Calculated properties

## SiTe [#8], n-type conduction
r²SCAN + spin-orbit coupling results
remark: The undoped crystal's own electrons and holes change the coefficient by 10 μV/K or more up to 10¹⁸ per cm³ at 600 K and up to 10¹⁹ at 900 K, and the second set's often at heavier doping and lower temperature too. Those values hang on the gap, and on giving electrons and holes the same relaxation time. r2SCAN usually makes a gap too narrow. HSE06 gives these bands a gap of 0.92 eV
600 K Seebeck coefficient when doped to 1e+18 carriers per cubic centimeter: -541 μV K⁻¹
600 K Seebeck coefficient when doped to 1e+19 carriers per cubic centimeter: -418 μV K⁻¹
600 K Seebeck coefficient when doped to 1e+20 carriers per cubic centimeter: -233 μV K⁻¹
600 K Seebeck coefficient when doped to 1e+21 carriers per cubic centimeter: -84 μV K⁻¹

## Ba3Ga2O6 [I4/mmm], holes
r²SCAN + spin-orbit coupling results
600 K Seebeck coefficient when doped to 1e+18 carriers per cubic centimeter: 696 μV K⁻¹
600 K Seebeck coefficient when doped to 1e+19 carriers per cubic centimeter: 499 μV K⁻¹
600 K Seebeck coefficient when doped to 1e+20 carriers per cubic centimeter: 304 μV K⁻¹
600 K Seebeck coefficient when doped to 1e+21 carriers per cubic centimeter: 134 μV K⁻¹

## Y₃ONS₂ [#12], holes in the valence band
HSE06 + spin-orbit coupling results
600 K Seebeck coefficient when doped to 1e+18 carriers per cubic centimeter: 635 μV K⁻¹
600 K Seebeck coefficient when doped to 1e+19 carriers per cubic centimeter: 437 μV K⁻¹
600 K Seebeck coefficient when doped to 1e+20 carriers per cubic centimeter: 244 μV K⁻¹
600 K Seebeck coefficient when doped to 1e+21 carriers per cubic centimeter: 93 μV K⁻¹

## zinc arsenide ZnAs [#61], n-type conduction
r²SCAN + spin-orbit coupling results
remark: The undoped crystal's own electrons and holes change the coefficient by 10 μV/K or more up to 10¹⁸ per cm³ at 600 K and up to 10¹⁹ at 900 K, and the second set's often at heavier doping and lower temperature too. Those values hang on the gap, and on giving electrons and holes the same relaxation time. r2SCAN usually makes a gap too narrow. HSE06 gives these bands a gap of 0.90 eV
600 K Seebeck coefficient when doped to 1e+18 carriers per cubic centimeter: -547 μV K⁻¹
600 K Seebeck coefficient when doped to 1e+19 carriers per cubic centimeter: -363 μV K⁻¹
600 K Seebeck coefficient when doped to 1e+20 carriers per cubic centimeter: -180 μV K⁻¹
600 K Seebeck coefficient when doped to 1e+21 carriers per cubic centimeter: -63 μV K⁻¹

## strontium magnesium gallium nitride SrMg₂Ga₂N₄ [#8], holes in the valence band
r²SCAN + spin-orbit coupling results
600 K Seebeck coefficient when doped to 1e+18 carriers per cubic centimeter: 812 μV K⁻¹
600 K Seebeck coefficient when doped to 1e+19 carriers per cubic centimeter: 614 μV K⁻¹
600 K Seebeck coefficient when doped to 1e+20 carriers per cubic centimeter: 416 μV K⁻¹
600 K Seebeck coefficient when doped to 1e+21 carriers per cubic centimeter: 224 μV K⁻¹

## LuSF [#166], holes in the valence band
HSE06 + spin-orbit coupling results
600 K Seebeck coefficient when doped to 1e+18 carriers per cubic centimeter: 588 μV K⁻¹
600 K Seebeck coefficient when doped to 1e+19 carriers per cubic centimeter: 392 μV K⁻¹
600 K Seebeck coefficient when doped to 1e+20 carriers per cubic centimeter: 216 μV K⁻¹
600 K Seebeck coefficient when doped to 1e+21 carriers per cubic centimeter: 82 μV K⁻¹

## barium titanium tin oxide Ba₂TiSnO₆ [#225], n-type conduction
r²SCAN + spin-orbit coupling results
600 K Seebeck coefficient when doped to 1e+18 carriers per cubic centimeter: -860 μV K⁻¹
600 K Seebeck coefficient when doped to 1e+19 carriers per cubic centimeter: -662 μV K⁻¹
600 K Seebeck coefficient when doped to 1e+20 carriers per cubic centimeter: -464 μV K⁻¹
600 K Seebeck coefficient when doped to 1e+21 carriers per cubic centimeter: -267 μV K⁻¹

## sodium chloride NaCl₃ [#62], n-type conduction
r²SCAN + spin-orbit coupling results
600 K Seebeck coefficient when doped to 1e+18 carriers per cubic centimeter: -797 μV K⁻¹
600 K Seebeck coefficient when doped to 1e+19 carriers per cubic centimeter: -599 μV K⁻¹
600 K Seebeck coefficient when doped to 1e+20 carriers per cubic centimeter: -401 μV K⁻¹
600 K Seebeck coefficient when doped to 1e+21 carriers per cubic centimeter: -202 μV K⁻¹

## NbTiSbO₆ [#2], n-type conduction
r²SCAN + spin-orbit coupling results
600 K Seebeck coefficient when doped to 1e+18 carriers per cubic centimeter: -817 μV K⁻¹
600 K Seebeck coefficient when doped to 1e+19 carriers per cubic centimeter: -618 μV K⁻¹
600 K Seebeck coefficient when doped to 1e+20 carriers per cubic centimeter: -420 μV K⁻¹
600 K Seebeck coefficient when doped to 1e+21 carriers per cubic centimeter: -222 μV K⁻¹

## RhPSe [P213], electrons
r²SCAN + spin-orbit coupling results
remark: The undoped crystal's own electrons and holes change the coefficient by 10 μV/K or more up to 10¹⁸ per cm³ at 900 K, and the second set's often at heavier doping and lower temperature too. Those values hang on the gap, and on giving electrons and holes the same relaxation time. r2SCAN usually makes a gap too narrow. HSE06 gives these bands a gap of 1.79 eV
600 K Seebeck coefficient when doped to 1e+18 carriers per cubic centimeter: -813 μV K⁻¹
600 K Seebeck coefficient when doped to 1e+19 carriers per cubic centimeter: -615 μV K⁻¹
600 K Seebeck coefficient when doped to 1e+20 carriers per cubic centimeter: -417 μV K⁻¹
600 K Seebeck coefficient when doped to 1e+21 carriers per cubic centimeter: -224 μV K⁻¹

## wurtzite InP [P63mc], holes
r²SCAN + spin-orbit coupling results
600 K Seebeck coefficient when doped to 1e+18 carriers per cubic centimeter: 603 μV K⁻¹
600 K Seebeck coefficient when doped to 1e+19 carriers per cubic centimeter: 406 μV K⁻¹
600 K Seebeck coefficient when doped to 1e+20 carriers per cubic centimeter: 221 μV K⁻¹
600 K Seebeck coefficient when doped to 1e+21 carriers per cubic centimeter: 84 μV K⁻¹

## Ca2ZrTiO6 [P21/c], electrons
r²SCAN + spin-orbit coupling results
600 K Seebeck coefficient when doped to 1e+18 carriers per cubic centimeter: -746 μV K⁻¹
600 K Seebeck coefficient when doped to 1e+19 carriers per cubic centimeter: -548 μV K⁻¹
600 K Seebeck coefficient when doped to 1e+20 carriers per cubic centimeter: -354 μV K⁻¹
600 K Seebeck coefficient when doped to 1e+21 carriers per cubic centimeter: -172 μV K⁻¹